Calculated properties

TiMo₃ [P4/nmm]; LDA (remark: doubtful); density of electronic states g(E) within roughly 0.2 eV on either side of the Fermi level 0.623 states/eV per atom
2H-BaNiO3 [P63/mmc], -1% uniaxial strain along [0001]; r²SCAN; frequency of the lowest Γ-point optical mode (negative values denote imaginary frequencies) 43.16 1/cm
Cd₇S₂Se₂Te₃ [R3m]; GGA-PBEsol; E_form -0.47 eV atom⁻¹
GaAl₂PAs₂ [I4̄m2]; GFN1-xTB (tight binding); incompressibility 65 GPa
BiSeO [I4/mmm]; r²SCAN; E_form -0.83 eV atom⁻¹
Na₄KH₅ [R3̄m]; r²SCAN; frequency of the lowest Γ-point optical mode (negative values denote imaginary frequencies) 69.17 1/cm; relative permittivity εr (electronic contribution, averaged over directions) 2.845; orientationally averaged refractive index in the long-wavelength limit 1.687; birefringence (ne − no) 0.000
RbSc₂Br₇ [Cmmm]; r2SCAN+D3(BJ)-ATM; total (electronic + ionic) dielectric constant 15.2
Y₂Si₃ [Imm2]; MACE-MPA-0 (machine-learned potential); E_form -0.64 eV atom⁻¹